Relaxed structures from a DFT study of these cases:
- an O vacancy with 2 N in place of 2 O beside it near the interface of amorphous Al2O3 on amorphous InGaZnO4
- an O vacancy near the interface of amorphous Al2O3 on amorphous InGaZnO4

They can include metastable forms and reference structures, such as a clean host or a free molecule. Learned potentials proposed many of the starting structures, and made any amorphous part.

A periodic cell (Al52Ga20In20N2O155Zn20, charge +4), relaxed in r2SCAN:
269
Lattice="11 0 0 0 11 0 0 0 25.6374" pbc="T T T"
O 7.555 9.486 0.248
O 0.275 9.923 0.238
Ga 8.284 3.751 0.302
In 2.574 3.915 0.515
Zn 6.923 0.27 0.613
O 5.676 7.183 0.632
Zn 3.535 0.561 0.655
Ga 5.704 5.301 1.037
In 3.551 7.459 1.047
In 9.411 9.095 1.023
O 1.394 7.721 1.135
O 5.89 3.229 1.175
O 8.998 5.285 1.164
In 10.967 6.139 1.166
O 3.854 5.337 1.376
O 9.066 2.617 1.579
Zn 10.97 2.898 1.637
O 3.329 9.862 1.605
O 3.105 2.178 1.723
O 0.438 0.981 1.752
Zn 1.461 9.639 1.818
O 0.956 4.438 2.24
O 5.866 0.306 2.34
O 9.711 7.556 2.505
O 8.861 10.554 2.512
Ga 5.775 2.12 2.566
O 6.421 5.538 2.832
Zn 8.502 5.858 2.971
O 4.281 7.677 3.047
Ga 10.418 0.303 3.096
Zn 8.795 2.868 3.426
In 4.338 9.831 3.401
Ga 2.855 2.049 3.516
O 0.497 9.764 3.542
O 1.084 6.718 3.746
O 7.137 2.083 3.907
O 4.615 2.744 3.905
Zn 4.938 4.736 3.853
Ga 10.782 8.007 3.941
Ga 1.421 4.881 3.996
In 7.39 10.897 4.066
In 6.105 7.296 4.158
Zn 2.884 7.175 4.265
O 6.107 9.327 4.303
O 3.105 0.394 4.367
O 9.453 4.402 4.358
O 10.084 1.481 4.478
O 1.688 2.994 4.55
O 3.244 5.236 4.632
O 8.059 6.873 4.835
Zn 1.645 10.127 5.138
O 3.06 8.832 5.216
Ga 5.855 2.503 5.427
Zn 10.828 3.214 5.426
O 6.295 4.285 5.467
O 8.619 10.172 5.608
O 10.661 8.182 5.741
O 6.095 0.712 5.819
O 0.854 4.92 5.935
In 8.332 5.073 5.96
Zn 4.035 0.533 6.09
O 5.331 6.902 6.063
In 9.891 0.575 6.459
In 2.765 4.109 6.456
In 8.683 8.247 6.517
O 4.253 2.509 6.61
Zn 0.344 6.6 6.71
O 0.796 10.732 6.75
In 3.895 8.018 7.011
O 9.996 2.656 7.136
Zn 5.696 5.293 7.104
O 9.454 6.318 7.324
O 4.38 10.152 7.36
O 1.746 7.67 7.67
In 6.531 10.713 7.658
O 7.424 4.535 7.841
O 7.15 8.708 7.845
O 3.899 5.37 7.853
Ga 0.875 9.324 7.932
O 8.475 0.546 8.054
O 2.181 2.932 8.058
Ga 4.088 2.336 8.536
In 8.055 2.618 8.524
O 6.021 1.838 8.597
O 10.155 9.184 8.666
In 0.34 3.094 8.898
Zn 8.666 5.605 9.001
O 4.264 8.135 9.134
Ga 4.005 10.056 9.234
O 2.017 9.665 9.402
O 3.538 0.847 9.46
O 9.494 3.884 9.692
Ga 4.176 5.33 9.677
Zn 2.257 7.665 9.748
O 0 1.236 9.777
In 6.448 8.049 9.751
O 5.862 10.235 9.844
In 9.419 10.949 9.9
O 5.905 5.929 9.984
Zn 1.716 0.457 10.094
O 4.162 3.499 10.066
O 8.386 7.131 10.124
Ga 9.949 8.055 10.178
O 0.443 7.02 10.369
Zn 6.152 1.175 10.451
O 8.115 1.509 10.504
O 1.361 3.867 10.735
O 3.201 6.311 10.963
Ga 2.887 2.952 11.339
O 9.923 9.515 11.364
In 9.295 2.832 11.605
Zn 6.545 5.151 11.559
In 0.64 5.518 11.707
O 2.133 1.334 11.762
O 5.933 8.299 11.904
O 3.446 9.244 11.917
O 5.268 1.222 12.109
Ga 4.296 7.427 12.074
Zn 5.058 10.315 12.293
O 7.512 3.764 12.382
O 10.122 4.42 12.717
O 10.034 1.234 12.849
O 3.709 3.456 12.927
O 5.44 5.827 13.01
Ga 0.91 1.184 13.08
O 8.545 7.857 13.237
Ga 9.94 9.01 13.176
O 0.643 8.136 13.419
Ga 2.304 9.111 13.362
Ga 5.106 2.342 13.506
Zn 3.418 5.22 13.544
Ga 6.918 8.5 13.538
O 3.28 7.233 13.615
O 1.164 5.404 13.775
O 6.376 10.218 13.829
Al 7.942 4.173 14.024
O 1.498 10.715 13.979
O 0.927 2.54 14.287
Al 10.986 4.023 14.262
Al 5.902 6.013 14.719
Al 0.795 6.9 14.728
O 9.671 9.981 14.725
N 6.239 3.49 14.761
O 7.679 5.743 14.766
In 9.424 1.032 14.923
O 9.226 3.319 14.865
O 5.843 7.755 15.048
O 4.873 1.201 15.052
O 3.198 9.264 15.066
Al 3.737 7.593 15.439
Al 6.098 10.93 15.408
O 4.323 5.73 15.479
O 10.321 7.209 15.639
Al 2.087 10.486 15.723
O 2.92 3.514 15.795
O 2.104 6.771 15.863
O 7.646 0.577 16.026
N 5.854 3.578 15.955
Al 8.68 6.57 16.05
Al 1.285 2.595 16.113
O 0.329 4.226 16.051
Al 4.091 2.27 16.246
Al 9.973 8.96 16.202
O 2.404 1.161 16.254
Al 2.797 5.165 16.266
O 8.268 8.296 16.364
O 0.631 9.672 16.393
O 10.566 1.81 16.573
O 5.575 9.769 16.643
Al 9.703 3.505 16.758
Al 6.554 8.205 16.846
O 8.905 5.117 17.031
O 6.732 6.35 17.248
O 7.937 2.87 17.324
O 4.009 7.74 17.321
Al 7.206 4.509 17.439
O 2.815 10.253 17.639
Al 7.767 1.177 17.736
Al 4.313 9.4 17.843
O 4.257 1.953 17.94
O 1.507 2.643 18.049
O 2.56 5.24 17.972
Al 1.07 9.603 18.111
Al 2.595 1.104 18.266
Al 2.786 6.945 18.404
O 10.198 9.103 18.428
O 10.226 3.495 18.535
O 6.401 0.49 18.608
O 9.253 0.768 18.65
Al 10.817 1.787 18.648
O 1.396 7.965 18.582
O 6.672 8.502 18.636
Al 1.127 4.335 18.701
O 0.9 0.248 18.795
O 0.065 5.745 18.809
Al 7.172 6.788 19.082
O 7.409 4.787 19.218
Al 9.396 5.049 19.214
Al 10.683 7.429 19.234
O 8.921 6.855 19.252
Al 5.111 1.523 19.494
O 4.538 9.377 19.635
Al 9.448 10.277 19.59
Al 6.36 9.961 19.799
O 3.323 0.921 19.941
O 3.456 6.769 20.01
O 5.94 6.408 20.319
O 0.422 1.929 20.426
O 5.996 2.819 20.436
O 1.821 4.278 20.387
O 7.984 10.144 20.472
Al 0.954 0.216 20.717
Al 6.145 4.643 20.763
Al 4.849 7.772 20.773
O 2.035 9.771 20.799
O 5.577 0.37 20.884
O 9.742 4.75 20.931
O 0.097 7.476 20.96
O 10.427 10.372 21.022
Al 3.738 10.457 20.977
Al 2.933 5.487 21.103
O 6.197 8.793 21.448
Al 1.25 3.004 21.501
O 4.364 4.573 21.631
Al 6.602 1.685 21.818
Al 0.037 5.805 21.816
Al 1.645 8.191 21.756
O 3.604 8.332 22.004
Al 7.589 9.631 22.126
O 8.27 2.367 22.249
O 1.806 6.315 22.183
O 7.18 4.874 22.278
Al 8.87 4.22 22.395
O 0.979 0.486 22.512
O 2.655 2.488 22.519
O 0.377 3.985 22.645
Al 10.586 10.252 22.843
O 3.849 10.963 22.761
Al 4.127 3.378 22.921
O 6.993 0.119 23.001
O 9.057 9.094 22.978
O 5.597 2.407 23.122
O 9.769 5.954 23.091
Al 2.446 0.875 23.302
O 0.754 8.879 23.254
O 5.016 6.479 23.55
Al 4.135 7.951 23.626
Al 6.568 5.785 23.68
Al 5.343 10.858 23.726
Al 9.266 7.479 23.759
Al 8.705 1.734 23.863
O 9.999 0.544 24.183
O 9.303 3.559 24.232
O 7.569 7.185 24.195
O 5.353 9.154 24.249
Al 0.089 3.95 24.35
O 4.058 3.483 24.701
O 2.818 8.059 24.763
O 2.133 0.555 24.963
Al 5.715 2.655 25.006
Al 1.034 8.406 24.991
O 6.69 4.629 25.08
O 5.185 0.829 25.227
O 7.492 1.961 25.162
O 1.009 5.146 25.245
O 10.269 7.666 25.221
Al 6.542 8.239 25.196
O 0.587 2.593 25.366
Al 0.431 0.754 25.501

A periodic cell (Al52Ga20In20N2O155Zn20, charge +2), relaxed in r2SCAN:
269
Lattice="11 0 0 0 11 0 0 0 25.6374" pbc="T T T"
O 7.571 9.463 0.243
O 0.298 9.911 0.247
Ga 8.31 3.736 0.299
In 2.593 3.906 0.5
Zn 6.931 0.242 0.61
Zn 3.554 0.55 0.659
O 5.725 7.179 0.679
Ga 5.728 5.287 1.04
In 3.585 7.45 1.047
In 9.426 9.081 1.019
O 1.418 7.704 1.135
O 5.893 3.206 1.173
O 9.021 5.271 1.167
In 10.983 6.129 1.16
O 3.875 5.329 1.357
O 9.085 2.609 1.583
Zn 10.992 2.891 1.635
O 3.352 9.851 1.612
O 0.45 0.974 1.749
O 3.112 2.172 1.715
Zn 1.484 9.618 1.821
O 0.971 4.437 2.238
O 5.887 0.292 2.342
O 9.732 7.542 2.507
O 8.875 10.54 2.507
Ga 5.807 2.105 2.57
O 6.448 5.513 2.837
Zn 8.53 5.837 2.985
Ga 10.433 0.289 3.093
O 4.308 7.661 3.05
Zn 8.823 2.854 3.435
In 4.361 9.817 3.41
Ga 2.88 2.049 3.51
O 0.512 9.75 3.534
O 1.122 6.719 3.75
O 7.163 2.069 3.913
O 4.643 2.732 3.901
Zn 4.979 4.723 3.882
Ga 10.799 7.992 3.946
Ga 1.448 4.88 3.992
In 7.421 10.884 4.089
In 6.14 7.285 4.161
Zn 2.925 7.163 4.289
O 6.136 9.315 4.297
O 3.129 0.396 4.357
O 9.467 4.406 4.352
O 10.102 1.476 4.464
O 1.704 2.99 4.532
O 3.269 5.219 4.626
O 8.082 6.867 4.853
Zn 1.669 10.127 5.118
O 3.1 8.848 5.195
Ga 5.879 2.488 5.437
Zn 10.857 3.209 5.415
O 6.318 4.273 5.472
O 8.681 10.164 5.598
O 10.68 8.162 5.74
O 6.114 0.695 5.825
O 0.881 4.917 5.926
In 8.361 5.069 5.977
O 5.305 6.884 6.039
Zn 4.037 0.539 6.095
In 9.909 0.592 6.477
In 2.791 4.11 6.467
O 4.284 2.505 6.602
In 8.726 8.265 6.584
Zn 0.367 6.588 6.719
O 0.815 10.735 6.712
In 3.928 8.055 7.017
O 9.993 2.673 7.096
Zn 5.707 5.302 7.115
O 9.483 6.303 7.337
O 4.356 10.18 7.388
O 1.779 7.68 7.623
In 6.511 10.719 7.703
O 7.419 4.546 7.842
O 7.125 8.7 7.841
O 3.913 5.353 7.866
Ga 0.881 9.324 7.895
O 8.461 0.56 8.043
O 2.187 2.861 7.997
Ga 4.088 2.317 8.538
In 8.026 2.623 8.545
O 6.012 1.823 8.622
O 10.138 9.157 8.568
In 0.355 3.085 8.88
Zn 8.672 5.589 9.024
O 4.272 8.151 9.132
Ga 4.008 10.057 9.298
O 2.003 9.658 9.37
O 3.546 0.85 9.516
O 0.005 1.168 9.602
O 9.494 3.861 9.644
Ga 4.191 5.312 9.703
Zn 2.268 7.672 9.715
In 6.447 8.066 9.808
O 5.889 10.257 9.826
In 9.381 10.977 9.896
O 4.193 3.478 10.048
O 5.904 5.945 10.011
Zn 1.695 0.426 10.092
O 8.391 7.146 10.084
Ga 9.963 8.052 10.11
O 0.45 7.016 10.292
Zn 6.111 1.186 10.527
O 8.094 1.542 10.512
O 1.463 3.907 10.584
O 3.162 6.317 10.934
Ga 2.898 2.921 11.314
O 9.905 9.52 11.277
In 9.263 2.892 11.616
O 2.033 1.355 11.723
Zn 6.517 5.278 11.684
In 0.804 5.54 11.651
O 5.881 8.343 11.922
O 3.422 9.327 11.867
Ga 4.275 7.42 12.111
O 5.305 1.261 12.231
O 7.618 3.937 12.383
Zn 5.002 10.352 12.448
O 10.35 4.353 12.567
O 9.99 1.267 12.838
O 3.665 3.451 12.886
O 5.304 5.938 13.016
Ga 0.866 1.187 13.091
O 8.41 7.911 13.148
Ga 9.822 9.017 13.09
O 0.532 8.165 13.33
Ga 2.259 9.11 13.31
Zn 3.378 5.213 13.523
O 3.108 7.323 13.539
Ga 5.113 2.447 13.623
Ga 6.762 8.365 13.668
O 1.17 5.456 13.783
O 1.428 10.689 13.945
O 6.244 10.127 13.966
Al 7.853 4.192 14.113
Al 0.021 4.044 14.213
O 0.944 2.551 14.273
N 6.16 3.717 14.63
O 9.623 10.038 14.61
Al 0.705 6.975 14.67
O 9.313 3.465 14.834
O 7.643 5.8 14.788
In 9.383 1.093 14.916
Al 5.743 5.646 14.909
O 5.72 7.584 15.139
O 3.138 9.261 15.056
O 4.939 1.369 15.218
O 3.969 5.738 15.345
Al 3.633 7.554 15.414
O 10.193 7.218 15.537
Al 6.045 10.983 15.493
Al 1.979 10.425 15.704
O 2.944 3.451 15.844
O 1.922 6.882 15.897
O 0.509 4.287 16.032
Al 9.876 8.963 16.017
O 7.662 0.551 16.051
Al 1.355 2.539 16.089
N 5.837 4.012 16.139
Al 8.565 6.584 16.099
Al 2.401 5.115 16.152
O 2.204 1.026 16.3
O 8.202 8.372 16.322
Al 4.476 2.732 16.362
O 0.504 9.625 16.393
O 10.562 1.87 16.532
O 5.527 9.774 16.692
Al 9.751 3.538 16.755
Al 6.489 8.196 16.844
O 8.962 5.139 17.071
O 8.071 2.862 17.306
O 6.864 6.416 17.293
O 3.985 7.699 17.306
Al 7.22 4.457 17.396
Al 7.817 1.195 17.734
O 2.746 10.179 17.657
Al 4.241 9.357 17.834
O 4.27 2.005 17.934
O 2.473 5.223 17.902
O 1.511 2.614 18.063
Al 0.992 9.574 18.112
Al 2.608 1.083 18.15
Al 2.742 6.901 18.344
O 10.294 3.514 18.537
O 6.436 0.53 18.614
Al 10.858 1.784 18.645
O 1.389 7.958 18.63
O 10.204 9.092 18.581
O 9.281 0.784 18.674
Al 1.124 4.311 18.714
O 6.676 8.517 18.655
O 0.875 0.218 18.824
O 0.083 5.747 18.91
Al 7.199 6.807 19.081
O 7.414 4.755 19.209
Al 9.399 5.047 19.207
O 8.929 6.844 19.324
Al 10.681 7.44 19.296
Al 5.108 1.539 19.465
O 4.535 9.371 19.632
Al 9.459 10.305 19.632
Al 6.366 9.977 19.767
O 3.332 0.908 19.877
O 3.473 6.734 19.947
O 5.965 6.408 20.321
O 0.432 1.923 20.446
O 5.994 2.815 20.449
O 1.87 4.244 20.382
O 7.975 10.169 20.486
Al 0.959 0.208 20.718
Al 6.18 4.641 20.729
Al 4.848 7.769 20.722
O 5.567 0.372 20.874
O 9.741 4.719 20.939
O 2.058 9.774 20.857
Al 3.751 10.49 20.934
O 0.083 7.486 21.029
Al 2.956 5.481 21.071
O 10.418 10.4 21.078
Al 1.29 2.986 21.496
O 6.187 8.787 21.462
O 4.389 4.589 21.643
Al 6.601 1.671 21.804
Al 0.046 5.781 21.802
Al 1.661 8.173 21.766
O 3.61 8.228 22.003
Al 7.591 9.614 22.118
O 1.816 6.281 22.16
O 8.273 2.343 22.253
O 7.193 4.856 22.279
Al 8.875 4.186 22.389
O 0.99 0.489 22.537
O 2.696 2.463 22.515
O 0.41 3.96 22.642
O 3.865 10.928 22.753
Al 4.154 3.379 22.912
Al 10.604 10.245 22.861
O 7 0.103 23.005
O 9.06 9.078 22.989
O 5.617 2.398 23.127
O 9.798 5.92 23.112
Al 2.472 0.854 23.3
O 0.774 8.873 23.276
Al 4.154 7.909 23.623
Al 6.595 5.756 23.687
O 5.037 6.439 23.663
Al 9.292 7.459 23.749
Al 5.354 10.822 23.717
Al 8.706 1.704 23.862
O 10.006 0.525 24.207
O 9.318 3.53 24.232
O 7.597 7.156 24.198
Al 0.103 3.941 24.337
O 5.365 9.123 24.254
O 4.077 3.467 24.698
O 2.842 8.046 24.77
O 2.156 0.545 24.967
Al 5.727 2.627 25.004
Al 1.058 8.394 24.997
O 6.725 4.607 25.094
O 5.197 0.8 25.22
O 7.504 1.936 25.17
O 1.024 5.134 25.24
O 10.287 7.653 25.224
Al 6.56 8.207 25.192
O 0.606 2.587 25.364
Al 0.451 0.746 25.499

A periodic cell (Al52Ga20In20N2O155Zn20, charge +6), relaxed in r2SCAN:
269
Lattice="11 0 0 0 11 0 0 0 25.6374" pbc="T T T"
Ga 8.283 3.74 0.312
O 7.532 9.519 0.268
O 0.267 9.946 0.268
In 2.557 3.904 0.512
Zn 6.895 0.299 0.626
O 5.621 7.197 0.585
Zn 3.538 0.555 0.678
Ga 5.76 5.332 0.987
In 9.39 9.124 1.027
In 3.531 7.49 1.065
O 5.906 3.258 1.153
O 8.972 5.284 1.179
In 10.941 6.164 1.196
O 1.387 7.733 1.16
O 3.885 5.295 1.454
O 9.073 2.609 1.585
O 3.319 9.856 1.629
O 3.109 2.195 1.734
Zn 10.966 2.929 1.669
O 0.446 1.01 1.782
Zn 1.445 9.652 1.85
O 5.812 0.343 2.339
O 0.936 4.472 2.278
O 9.665 7.583 2.499
O 8.843 10.553 2.55
Ga 5.725 2.166 2.552
O 6.37 5.545 2.808
Zn 8.452 5.88 2.971
Ga 10.397 0.333 3.096
O 4.214 7.64 3.076
Zn 8.756 2.914 3.421
Zn 4.521 4.831 3.357
In 4.316 9.821 3.433
Ga 2.819 2.073 3.528
O 0.469 9.792 3.564
O 0.98 6.758 3.808
O 7.101 2.125 3.864
O 4.566 2.861 3.87
Ga 10.696 8.061 3.953
In 7.323 10.927 4.026
Ga 1.302 4.92 4.054
In 6.048 7.223 4.175
O 6.113 9.283 4.242
Zn 2.776 7.233 4.289
O 3.086 0.425 4.375
O 9.494 4.394 4.373
O 10.027 1.454 4.51
O 1.653 3.008 4.58
O 3.143 5.294 4.627
O 8.038 6.84 4.821
Zn 1.62 10.184 5.15
O 3.042 8.883 5.233
Ga 5.818 2.603 5.358
Zn 10.808 3.175 5.433
O 6.4 4.3 5.54
O 6.011 0.783 5.729
O 10.559 8.272 5.754
O 8.36 10.232 5.763
O 0.803 4.939 5.995
In 8.357 5.044 5.988
Zn 4.024 0.574 6.095
O 5.377 6.977 6.126
In 2.735 4.133 6.443
In 9.831 0.549 6.461
In 8.575 8.204 6.472
O 4.229 2.563 6.608
Zn 0.312 6.669 6.7
O 0.758 10.782 6.766
In 3.869 8.033 7.014
O 9.982 2.638 7.149
Zn 5.689 5.306 7.068
O 9.434 6.345 7.326
O 4.446 10.19 7.368
In 6.627 10.704 7.452
O 1.708 7.742 7.667
O 3.864 5.436 7.799
O 7.411 4.58 7.934
O 7.151 8.726 7.891
Ga 0.859 9.386 7.959
O 8.483 0.588 8.115
O 2.176 2.987 8.111
Ga 4.106 2.358 8.518
In 8.005 2.65 8.537
O 6.004 1.811 8.588
In 0.304 3.096 8.84
O 10.171 9.286 8.76
Zn 8.681 5.644 9.019
O 4.213 8.14 9.136
Ga 4.035 10.093 9.216
O 2.03 9.762 9.406
O 3.551 0.895 9.492
Ga 4.12 5.402 9.609
O 9.52 3.908 9.666
In 6.444 8.039 9.747
Zn 2.272 7.784 9.784
In 9.438 0.001 9.957
O 0.038 1.342 10.042
O 4.127 3.568 10.026
O 5.817 5.98 10.017
O 5.813 10.162 9.991
Zn 1.772 0.531 10.154
O 8.393 7.154 10.153
Ga 9.938 8.106 10.216
Zn 6.16 1.147 10.421
O 0.472 7.126 10.391
O 8.113 1.555 10.543
O 1.185 3.86 10.849
O 3.118 6.253 10.995
Ga 2.799 3.115 11.239
O 9.88 9.538 11.447
In 9.427 2.873 11.519
Zn 6.487 5.093 11.508
In 0.86 5.7 11.751
O 3.468 9.11 11.883
O 2.373 1.371 11.969
O 5.99 8.15 11.959
O 5.307 1.006 12.093
Ga 4.321 7.303 12.107
Zn 5.256 10.081 12.057
O 7.735 3.98 12.295
O 10.19 4.667 12.8
O 10.056 1.327 12.867
O 3.659 3.412 12.87
O 5.404 5.725 13.013
Ga 0.9 1.162 13.109
Ga 4.076 1.647 13.171
Ga 9.964 8.975 13.226
O 8.612 7.756 13.338
O 0.688 8.09 13.439
Ga 2.377 9.035 13.355
Al 8.594 4.644 13.645
Ga 6.964 8.406 13.594
Zn 3.468 5.121 13.656
O 3.326 7.183 13.67
O 1.315 5.399 13.82
O 6.423 10.121 13.82
O 1.56 10.68 13.943
O 0.998 2.547 14.283
N 6.688 2.67 14.288
Al 0.131 4.063 14.29
Al 5.92 5.906 14.703
O 9.676 10.011 14.74
N 6.178 3.507 14.776
O 9.348 3.511 14.822
O 7.705 5.696 14.755
Al 0.873 6.899 14.793
O 4.684 1.104 14.927
In 9.329 1.084 14.889
O 5.858 7.653 15.089
O 3.199 9.21 15.093
Al 6.065 10.884 15.34
O 4.371 5.627 15.526
Al 3.795 7.541 15.474
O 10.355 7.214 15.636
Al 2.046 10.393 15.721
O 2.956 3.435 15.809
O 2.167 6.728 15.937
O 7.562 0.641 15.994
Al 8.715 6.582 16.019
Al 1.223 2.579 16.145
O 0.44 4.261 16.086
O 2.257 1.087 16.23
Al 3.825 1.985 16.197
Al 9.957 8.967 16.225
Al 2.831 5.09 16.313
O 8.258 8.272 16.365
O 0.618 9.627 16.412
O 10.493 1.869 16.515
O 5.572 9.755 16.623
Al 9.734 3.589 16.712
Al 6.538 8.167 16.877
O 8.989 5.192 17.055
O 7.754 2.975 17.229
O 6.74 6.296 17.341
O 4.068 7.731 17.346
Al 7.703 1.255 17.711
Al 7.391 4.631 17.653
O 2.796 10.248 17.65
Al 4.314 9.413 17.847
O 4.219 1.852 17.864
O 2.633 5.208 18.019
O 1.48 2.631 18.057
Al 1.055 9.594 18.145
Al 2.539 1.065 18.343
Al 2.821 6.936 18.42
O 10.202 9.114 18.449
O 10.151 3.496 18.52
O 6.381 0.511 18.597
O 9.207 0.81 18.614
O 1.414 7.952 18.584
O 6.713 8.517 18.647
Al 10.768 1.821 18.695
O 0.862 0.261 18.803
Al 1.209 4.337 18.752
O 0.127 5.722 18.877
Al 7.234 6.854 19.186
Al 9.481 5.053 19.339
O 8.983 6.865 19.322
Al 10.73 7.428 19.278
O 7.547 4.801 19.378
Al 5.092 1.52 19.491
O 4.547 9.39 19.631
Al 9.432 10.315 19.584
Al 6.356 9.984 19.809
O 3.32 0.93 19.961
O 3.471 6.783 20.04
O 5.954 6.41 20.332
O 0.419 1.962 20.442
O 5.983 2.835 20.411
O 1.879 4.266 20.424
O 7.977 10.189 20.474
Al 0.932 0.237 20.745
Al 6.149 4.65 20.811
Al 4.862 7.776 20.803
O 2.01 9.79 20.782
O 5.574 0.383 20.886
O 9.831 4.722 21.02
O 0.127 7.479 21.001
Al 3.729 10.435 21.006
O 10.402 10.409 21.029
Al 2.961 5.503 21.145
O 6.222 8.799 21.436
Al 1.265 3.016 21.543
O 4.389 4.58 21.656
Al 6.602 1.697 21.812
Al 1.651 8.22 21.78
Al 0.088 5.818 21.906
O 3.613 8.421 21.997
Al 7.597 9.657 22.13
O 1.855 6.353 22.224
O 8.263 2.388 22.253
O 7.195 4.9 22.297
Al 8.867 4.234 22.442
O 0.973 0.508 22.526
O 2.671 2.479 22.534
O 0.481 4.037 22.711
O 3.846 10.981 22.771
Al 4.128 3.382 22.934
Al 10.578 10.273 22.863
O 6.999 0.142 23.004
O 9.059 9.114 22.985
O 5.595 2.412 23.122
O 9.779 5.973 23.136
Al 2.444 0.88 23.325
O 0.759 8.912 23.273
O 5.022 6.543 23.465
Al 4.126 8.001 23.629
Al 6.562 5.835 23.669
Al 5.343 10.899 23.73
Al 9.263 7.503 23.781
Al 8.699 1.737 23.863
O 10.001 0.561 24.198
O 9.321 3.564 24.234
O 7.561 7.223 24.209
O 5.344 9.196 24.252
Al 0.098 3.975 24.389
O 4.065 3.528 24.708
O 2.811 8.069 24.773
O 2.131 0.565 24.986
Al 5.714 2.675 25.004
Al 1.026 8.429 25.013
O 6.696 4.664 25.054
O 5.175 0.861 25.234
O 7.491 1.986 25.161
O 10.265 7.693 25.24
Al 6.527 8.281 25.198
O 1.011 5.173 25.291
O 0.606 2.617 25.399
Al 0.432 0.775 25.528
